Computed values

1. gas-phase oxidative addition Ru(Me-amd)2(CO) + N2H4 → Ru(Me-amd)2(NH2)2(CO), Me-amd: N,N'-dimethylacetamidinate: ωB97X-D3(BJ) (remark: spin-contaminated) entropy of the singlet transition state relative to the separated reactants at 298 K and 1 bar -174.9 J/(mol K), zero-point energy correction to the activation enthalpy from separated reactants (singlet pathway) -5.3 kJ/mol
2. reaction ScBr3(g) + Si2Cl6(g) → Sc(SiCl3)Br2(g) + SiBrCl3(g): ωB97X-D3(BJ) entropy of the singlet transition state relative to the separated reactants at 298 K and 1 bar -196.9 J/(mol K), zero-point energy correction to the activation enthalpy from separated reactants (singlet pathway) 2.2 kJ/mol
3. the gas-phase ligand exchange Ta(CH3)3Cl2 + GeH4 → TaH(CH3)3Cl + GeH3Cl: ωB97X-D3(BJ) entropy of the singlet transition state relative to the separated reactants at 298 K and 1 bar -150.9 J/(mol K), zero-point energy correction to the activation enthalpy from separated reactants (singlet pathway) 8.1 kJ/mol
4. gas-phase protolysis Ir(acac)3 + HI → Ir(acac)2I + Hacac, Hacac: acetylacetone (enol), acac: acetylacetonate: ωB97X-D3(BJ) entropy of the singlet transition state relative to the separated reactants at 298 K and 1 bar -140.7 J/(mol K), zero-point energy correction to the activation enthalpy from separated reactants (singlet pathway) 13.6 kJ/mol
5. gas-phase ligand exchange between SiH2I2 and SnCl4 to form SiHClI2 and SnHCl3: ωB97X-D3(BJ) entropy of the singlet transition state relative to the separated reactants at 298 K and 1 bar -176.0 J/(mol K), zero-point energy correction to the activation enthalpy from separated reactants (singlet pathway) 3.0 kJ/mol
6. gas-phase ligand exchange between BCl2CH3 and Al(CH3)3 to form BCl(CH3)2 and Al(CH3)2Cl: ωB97X-D3(BJ) entropy of the singlet transition state relative to the separated reactants at 298 K and 1 bar -186.7 J/(mol K), zero-point energy correction to the activation enthalpy from separated reactants (singlet pathway) 7.4 kJ/mol
7. gas-phase oxidative-addition pathway from Ir(CH2CHCH2)(CO)2 + CH3OH to IrH(CH2CHCH2)(CH3O)(CO)2: ωB97X-D3(BJ) entropy of the singlet transition state relative to the separated reactants at 298 K and 1 bar -173.1 J/(mol K), zero-point energy correction to the activation enthalpy from separated reactants (singlet pathway) -5.3 kJ/mol
8. gas-phase ligand exchange between SiH(OCH3)3 and AlH3 to form SiH2(OCH3)2 and AlH2(CH3O): ωB97X-D3(BJ) entropy of the singlet transition state relative to the separated reactants at 298 K and 1 bar -168.0 J/(mol K), zero-point energy correction to the activation enthalpy from separated reactants (singlet pathway) 13.6 kJ/mol